{"compound": "bare Co(0001) versus methylated amorphous SiO2 (SiOCH model) with 2.8 Si-CH3 per nm² and 1.4 OH per nm²", "system": "initial uptake of bis(ethylcyclopentadienyl)ruthenium with no inhibitor, precursor supplied at 10 Pa", "method": "transition-state theory on r2SCAN+rVV10 (no better than guessing on published processes)", "remark": "this method missed its lab check on sticking probabilities; first steps on ideal surfaces, not a film's selectivity; one patch of a glass that a learned potential made; the slab may have a lower form; this approach missed its lab check on selectivity; uptake on Co(0001) may be too high; uptake on SiOCH may be too high", "log10 of the Co(0001)/SiOCH uptake rate ratio at 250 °C": 18.6, "log10 of the Co(0001)/SiOCH uptake rate ratio at 350 °C": 15.3}
{"compound": "amorphous TiO2 with 4.1 OH per nm²", "system": "reaction Ru(tmm)(CO)3 → Ru(tmm)(CO)2* + CO (Ru(tmm)(CO)3 = tricarbonyl(trimethylenemethane)ruthenium) at a full inhibitor layer of (dimethylamino)trimethylsilane (bound by SiMe3(NMe2) + H* → SiC3H9* + C2H7N; 3.4 per nm²), less one molecule per cell,, 1.46 nm² cell, gas at 10 Pa", "method": "transition-state theory on rev-vdW-DF2//r2SCAN+rVV10", "remark": "not checked against measurements; one patch of a glass that a learned potential made; with estimated vibrations", "log10 of the site-normalised net rate (s⁻¹) at 150 °C, parallel reactions not considered": -16.5, "log10 of the site-normalised net rate (s⁻¹) at 250 °C, parallel reactions not considered": -13.5, "log10 of the site-normalised net rate (s⁻¹) at 350 °C, parallel reactions not considered": -11.5}
{"compound": "PtSn4", "space_group": "#68", "system": "after r2SCAN structural relaxation, unit cell with c < a < b", "method": "r2SCAN", "Fermi velocity averaged over the Fermi surface [×10⁵ m/s]": 7.30}
{"compound": "amorphous In-Ga-Zn-O (In:Ga:Zn = 1:3:6)", "system": "O atom (bonded to 1 Ga and 3 Zn; 3.27 Å from the defect) at an O vacancy (charge +2; the missing O was bonded to 4 Zn; nearest metals Zn at 2.2 Å, Zn at 2.3 Å, Zn at 2.5 Å, Zn at 2.6 Å and Zn at 2.7 Å)", "method": "r2SCAN", "remark": "not checked against measurements; a learned potential made the glass; without the cell's charged background, about 0.2 eV higher per unit of positive charge; with the core hole its sign may differ", "initial-state contribution to the O 1s binding energy shift from the average over O atoms in the defect-free film [eV]": 0.55, "initial-state contribution to the O 1s binding energy shift, referenced to the same atom with no defect present [eV]": 0.31}
{"compound": "clean W(110)", "system": "reaction MoCl5 → MoCl4* + Cl* at a full inhibitor layer of benzotriazole (bound by benzotriazole → C6H5N3*; 2.0 per nm²), less one molecule per cell,, at a gas pressure of 10 Pa, in a 1.48 nm² simulation cell", "method": "transition-state theory on optB88-vdW//r2SCAN+rVV10", "remark": "not checked against measurements; the product can fall back, so it assumes a further step that takes 1 s; with estimated vibrations", "log10 of the site-normalised net rate (s⁻¹) at 250 °C, parallel reactions not considered": -0.6, "log10 of the site-normalised net rate (s⁻¹) at 400 °C, parallel reactions not considered": -0.3, "log10 of the site-normalised net rate (s⁻¹) at 550 °C, parallel reactions not considered": -0.1}
{"compound": "(100) surface of β-ZrF4 with one ZrF4 unit added", "system": "added Zr atom (originally bonded to 6 F) carrying 3 hfac (the surface has 3 F fewer), surface unit cell of 1.54 nm²", "method": "r2SCAN+rVV10", "remark": "crowded by its periodic images", "QTAIM charge of the Zr atom [e]": 2.83, "overall QTAIM (Bader) charge of the ligands [e]": -1.96, "distance the Zr atom is displaced outwards [angstrom]": 0.38, "shortest Zr-surface bond distance, d_min [angstrom]": 2.06, "number of unbroken bonds between the Zr atom and the surface": 3}
{"compound": "α-cristobalite SiO2(101) surface with 4.9 single silanol groups per nm²", "system": "Nb atom (in C16H41N4Nb; bonded to 4 N, and to O of the surface) of reacted Nb(NtBu)(NEt2)3 (turned into C16H41N4Nb (with H2 from the slab, on O)), areal coverage of 0.61 per square nanometer", "method": "PBEsol ΔSCF on r2SCAN+rVV10 geometries", "remark": "its lab check passed, but had no case like this; its calibration, in a metal, may not carry over; other products may be lower; less sure for a transition metal in a compound", "E_B(Nb 3d5/2) (adsorbate-free surface E_vac = 0, calibrated to one experimental line) [eV]": 210.96}
{"compound": "adsorbate-free Si(001)-(2×1)", "system": "reaction SnH4(g) → SnH3* + H* (dissociative adsorption; SnH3 goes to the Ge atom and H to the Si atom) at neighbouring atoms of two dimers in one row (bare Si and bare Ge), surface cell area 2.36 nm²", "method": "r2SCAN+rVV10", "zero-point energy correction to the adsorption energy before reaction [eV]": 0.03, "ZPE correction to the reaction energy, separated reactants → product [eV]": 0.04}
{"compound": "the reaction CHNH* → HCN* + H* on Si-terminated TiSi(210) (axes b < c < a)", "method": "optB88-vdW//rev-vdW-DF2", "remark": "not checked against measurements", "ΔE_rxn (species adsorbed separately) [eV]": 0.10}
{"compound": "NH2NH(ads) → NH2(ads) + NH(ads) on Rh(211)", "method": "harmonic transition-state theory on rev-vdW-DF2", "remark": "this method missed its lab check on barriers", "log10 of the forward rate coefficient in s⁻¹ at 200 °C": 7.9, "log10 of the forward rate coefficient in s⁻¹ at 300 °C": 8.9, "log10 of the forward rate coefficient in s⁻¹ at 400 °C": 9.6, "log10(k_rev/s⁻¹) at 300 °C, per site at unit coverages": -5.7}
{"compound": "gaseous AsH2I", "system": "name: iodoarsine", "method": "r2SCAN-D4//ωB97X-D3(BJ)", "remark": "not checked against measurements", "AEA [eV]": 1.42}
{"compound": "amorphous In-Ga-Zn-O (In:Ga:Zn = 2:2:1)", "system": "Ga atom (neighbours O at 1.86, 1.87 and 1.88 Å; H at 1.57 Å; nearest metal Zn at 3.14 Å; 1.57 Å from the defect) at interstitial H (charge -1; as H on metal; nearest metals Ga at 1.6 Å, Ga at 2.4 Å, Zn at 2.5 Å, Zn at 3.0 Å and In at 3.5 Å)", "method": "HSE06 ΔSCF on r2SCAN geometries", "remark": "not checked against measurements; a learned potential made the glass; usually not the lowest form at this charge; includes a lasting rearrangement of the glass; without the cell's charged background, about 0.2 eV higher per unit of positive charge", "ΔE_B(Ga 2p) with respect to the pristine-film Ga average [eV]": 0.33}
{"compound": "electron-induced ion-pair dissociation of gaseous MoO2Cl(NH2) into NH2⁺ and MoO2Cl⁻", "method": "r2SCAN-D4//ωB97X-D3(BJ)", "remark": "not checked against measurements; a ground state's spin is unsure", "thermochemical threshold E_th(0 K) [eV]": 12.68}
{"compound": "monoclinic HfO2", "space_group": "P21/c", "system": "Cu on Hf's site, in its lowest form at each charge", "method": "HSE06", "remark": "not checked against measurements", "ΔE^f (q = -3, E_F = E_v, hydrostatic, ΔV/V_0 = -1.5%) [meV]": 182, "ΔE^f (q = -3, E_F = E_v, hydrostatic, ΔV/V_0 = +1.5%) [meV]": -160, "change in defect formation energy at -2% biaxial strain in the (001) plane for charge state -3, with the Fermi level at the VBM [meV]": 502, "change in defect formation energy at +2% biaxial strain in the (001) plane for charge state -3, with the Fermi level at the VBM [meV]": -441, "strain-induced shift in formation energy for charge state q = -3 with E_F at the valence band maximum, uniaxial stress along [100], ε = -1% [meV]": 153, "strain-induced shift in formation energy for charge state q = -3 with E_F at the valence band maximum, uniaxial stress along [100], ε = +1% [meV]": -162}
{"compound": "(Ca, O)-codoped rock-salt Al0.67Sc0.33N with 4.17% of the cations replaced by Ca and 4.17% of the anions by O", "system": "zero external stress, random alloy modelled by one Al30Sc16Ca2N46O2 SQS", "method": "r2SCAN", "remark": "the same calculation in r2SCAN+rVV10 missed its lab check", "energy referenced to the wurtzite polymorph [meV per formula unit]": 175.3}
{"compound": "antiparallel bilayer of WS2 on MoS2 sliding from AbA BaB to AbA CbC stacking", "system": "sites labeled bottom to top, uppercase for anions and lowercase for cations, strained to the same lattice parameter", "method": "rev-vdW-DF2", "remark": "not checked against measurements", "in-plane lattice constant [angstrom]": 3.167, "Δ(V_vac,top − V_vac,bottom) [mV]": -0.9, "switchable 2D sheet polarization (half the size of the change in dipole per area normal to the plane) [pC/m]": 0.004}
{"compound": "single gas-phase pair of neutral Ni and La atoms", "system": "head-on impact, CM-frame energies, lowest electronic state obtained", "method": "scalar-relativistic MP2", "remark": "not checked against measurements; less sure, as one determinant describes the pair poorly", "apsis of the collision at 30 eV [angstrom]": 1.290, "apsis of the collision at 100 eV [angstrom]": 1.066}
{"compound": "C dangling bond (backed by three Si, a C adatom over a second-layer C) near the interface of nitrided SiO2 on the polar faces of 4H-SiC", "system": "0.5 Å into the amorphous SiO2 from interface 1, the Si face, (0001), of 4H-SiC against nitrided SiO2, total charge 0, reaction: C• + H2 → C-H + H", "method": "RPBE", "remark": "one path at one site in one model; the same calculation in HSE06 missed its lab check", "energy of the initial state with respect to the neutral dangling bond plus free H2 [eV]": 0.16, "ΔE_TS vs. DB⁰ + H2(g) [eV]": 0.51, "energy of the final state with respect to the neutral dangling bond plus free H2 [eV]": 0.25, "reaction energy for infinitely separated reactants and products [eV]": 0.13}
{"compound": "zinc blende AlN with Gd on 25% of the cation sites", "system": "stress-free, one quasi-random Al36Gd12N48 cell", "method": "PBEsol", "remark": "not checked against measurements", "energy referenced to the wurtzite polymorph [meV per formula unit]": 102.3}
{"compound": "gas-phase electron-impact dissociative ionization C2HF3 + e⁻ → H⁺ + C2F3 + 2e⁻", "system": "parent molecule: trifluoroethylene", "method": "B2GP-PLYP-D3(BJ)//ωB97X-D3(BJ)", "remark": "this method's mean absolute error is over its lab check's limit", "thermochemical threshold E_th(0 K) [eV]": 18.55}
{"compound": "the first transition state in the aqueous oxidation of the Si-H bond of Si(GeH3)2(SiH3)-H (a cluster model of SiGe) by HO2⁻", "system": "3 further explicit waters, etchant at 1 mol/L, multistep oxidation; at this point: Si-O forms", "method": "B3LYP-D4/C-PCM", "r(Si–H_leaving) [angstrom]": 1.532, "unsigned wavenumber of the imaginary mode [cm⁻¹]": 88, "incipient Si–O bond length [angstrom]": 2.302, "angle of the bond being formed to the leaving-group bond [°]": 177}
{"compound": "TiO2 in the rutile structure with Al on 2 of the Ti sites and 1 O site left vacant in 16 formula units", "system": "(101) film strained to lattice-match RuO2, minimum-energy configuration among those sampled, P1 space group", "method": "HSE06 on r2SCAN+rVV10 geometries", "remark": "not checked against measurements; the rutile cell can't hold a distortion that may lower it; for one orientation of the dopants", "calculated VBM–CBM gap [eV]": 3.5}
{"compound": "a-InGaO (In:Ga = 1:5)", "system": "Ga atom (bonded to 4 O; 2.63 Å from the defect) at an O vacancy holding two H (charge +2; as one H on metal and a hydroxyl; the missing O was bonded to 3 Ga; nearest metals Ga at 2.0 Å, Ga at 2.2 Å, Ga at 2.6 Å, Ga at 3.2 Å and Ga at 3.4 Å)", "method": "r2SCAN", "remark": "such values missed their lab check; a learned potential made the glass", "⁷¹Ga quadrupolar coupling constant C_Q [MHz]": 14.2, "electric-field-gradient (EFG) asymmetry η": 0.79}
{"compound": "adsorbate-free Si(001)-(2×1)", "system": "reaction SiF4(g) → SiF3* + F* (dissociative adsorption; the two halves go to the two atoms of one dimer) at whichever two nearby dimer atoms give the lowest path (bare Si and bare Si), surface cell area 2.36 nm²", "method": "rev-vdW-DF2//r2SCAN+rVV10", "remark": "not checked against measurements", "adsorption energy before reaction (negative if bound) [eV]": -0.27, "reaction energy ΔE, separated reactants → product [eV]": -1.68}
{"compound": "oxidative addition reaction [Rh(acac)] + H2O → [RhH(acac)(OH)] in the gas phase", "system": "acac: acetylacetonate", "method": "transition-state theory with Eckart tunneling on r2SCAN-D4//ωB97X-D3(BJ)", "remark": "the same calculation in ωB97M-V missed its lab check on rates; a ground state's spin is unsure; needs a change of spin, so may be far slower; may be far slower at low pressure", "log10 of the HPL rate coefficient (cm³ molecule⁻¹ s⁻¹) on the singlet PES at 100 °C": -9.3, "log10 of the HPL rate coefficient (cm³ molecule⁻¹ s⁻¹) on the singlet PES at 200 °C": -9.3, "log10 of the HPL rate coefficient (cm³ molecule⁻¹ s⁻¹) on the singlet PES at 300 °C": -9.7, "log10 of the HPL rate coefficient (cm³ molecule⁻¹ s⁻¹) on the singlet PES at 400 °C": -10.2}
{"compound": "elementary step CH3CH2C(C)O* + O* → CH3CHC(C)O* + OH* on Mo(321)", "method": "rev-vdW-DF2", "breaking C-H bond distance at the TS [angstrom]": 1.45, "H···O distance in the TS geometry (bond making) [angstrom]": 1.22, "imaginary frequency of the transition state (magnitude, rigid slab) [cm⁻¹]": 1415, "net adsorbate charge at the transition state from Bader analysis [e]": -2.24, "ΔZPE‡ (forward) [eV]": -0.16}
{"compound": "clean (110) surface of GaAs", "system": "recoil ejection of As from the surface, single recoil event of 7.916 eV, outermost As knocked outward at 0° to the surface normal, 3 As-Ga bonds to the substrate, 1.35 nm² supercell at 0 K", "method": "r2SCAN molecular dynamics", "sphere-integrated magnetic moment on the As after 152.2 fs [μB]": 1.18, "sphere-integrated magnetic moment on the As after 206.05 fs [μB]": 1.25}
{"compound": "gas-phase dissociative ionization e⁻ + C2F5CH=CH2 → C2F5⁺ + C2H3 + 2 e⁻", "system": "parent molecule: 3,3,4,4,4-pentafluoro-1-butene", "method": "B2GP-PLYP-D3(BJ)//ωB97X-D3(BJ)", "remark": "this method's mean absolute error is over its lab check's limit", "thermochemical threshold E_th(0 K) [eV]": 13.77}
{"compound": "Σ19 (331)[1-10] symmetric tilt grain boundary in rock-salt ZrN", "method": "r2SCAN + Landauer transport", "remark": "this method missed its lab check on pure metals' clean boundaries; may not be converged", "RA product [fΩ m²]": 1.12, "average probability of electron reflection [%]": 56.2, "G/A (Landauer) [×10¹⁵ S/m²]": 0.5004}
{"compound": "gaseous ZnEtPh", "system": "name: ethyl(phenyl)zinc", "method": "ωB97M-V//ωB97X-D3(BJ)", "energy change on structural relaxation of the cation after vertical ionization [eV]": -0.36}
{"compound": "interstitial hydrogen in low-density amorphous InGaZnO4 (5.24 g/cm³)", "system": "defect charge -1, H bridging two Zn at 1.60 and 1.73 Å, H to nearest O 2.53 Å", "method": "r2SCAN", "remark": "a learned potential made the glass; this method's wavenumbers just missed their lab check", "ω_max of H (harmonic) [cm⁻¹]": 1822, "Bader charge of H [e]": -0.43}
{"compound": "H-covered GaN(0001)", "system": "reaction Ga(CH3)3(g) + H* → Ga(CH3)2* + CH4(g) (exchange with a surface group; the molecule's C atom bonds to the surface group's H atom, and the rest of the molecule stays on the surface) at a surface Ga atom, H on three top atoms in four, 1.05 nm² cell", "method": "rev-vdW-DF2//r2SCAN+rVV10", "remark": "not checked against measurements; other bonds change too; the product isn't quite the equation's", "reverse barrier from the adsorbed products [eV]": 0.94}